Calculated properties

Crystal, System, Theory, Remark, Result
amorphous In2O3, "In atom (bonded to 6 O; 2.92 Å from the defect) at an O vacancy holding two H (charge 0; as two H on metals; the missing O was bonded to 4 In; nearest metals In at 2.0 Å, In at 2.2 Å, In at 2.3 Å, In at 2.4 Å and In at 3.3 Å)", LAK on r2SCAN geometries, "such values missed their lab check, which had only other elements; a learned potential made the glass", quadrupole coupling C_Q of ¹¹⁵In 198 MHz
amorphous oxide with a metal composition of In:Ga:Zn = 3:2:1, "In atom (bonded to 5 O at 2.10 to 2.17 Å), melt-quench model no. 4, without defects", LAK on r2SCAN geometries, "such values missed their lab check, which had only other elements; a learned potential made the glass", quadrupole coupling C_Q of ¹¹⁵In 246 MHz
amorphous In-Ga-Zn oxide (In:Ga:Zn = 3:1:1), "In atom (with a share of the trapped electrons; neighbours O at 2.09, 2.12 and 2.22 Å; nearest metal Ga at 2.74 Å; 1.74 Å from the defect) at an O vacancy with one H 3.6 Å away (charge -1; as H on metal; the missing O was bonded to 3 In; the metals nearest to the vacant site are Ga at 1.7 Å, In at 1.7 Å, In at 2.3 Å, In at 3.1 Å and In at 3.1 Å)", LAK on r2SCAN geometries, "such values missed their lab check, which had only other elements; a learned potential made the glass; it may ionize in a larger cell; metals trap two of the electrons, and in HSE06 such forms are almost never as stable as charge +1; the sign means little, as η is near 1", quadrupole coupling C_Q of ¹¹⁵In 299 MHz; field-gradient asymmetry η 1
amorphous In-Zn oxide (In:Zn = 5:1), "In atom (bonded to 5 O; to 6 O without the defect; 3.61 Å from the defect) at interstitial H (charge -1; as a hydroxyl; nearest metals In at 2.6 Å, In at 2.7 Å, In at 2.7 Å, In at 3.0 Å and In at 3.1 Å)", DFT (r2SCAN), "such values missed their lab check, which had only other elements; a learned potential made the glass; it may ionize in a larger cell; metals trap two of the electrons, and in HSE06 such forms are almost never as stable as charge +1; includes a lasting rearrangement of the glass", quadrupole coupling C_Q of ¹¹⁵In -257 MHz; field-gradient asymmetry η 0.41